[r2SCAN meta-GGA] TaZrCN in P63mc: formation energy = -1.2 eV/atom
[RPA@r²SCAN] Cs2SnH6 in P-3m1: formation energy = -0.1 eV/atom